When Ge4Zn2O4BrCl3 (P1) is calculated with HSE06 (remark: doubtful: it includes the strain energy of another functional's geometry), the energy of mixing from Ge2ZnO2Cl2 and Ge2ZnO2Br2 in the C2/m structure is 0.306 meV/atom.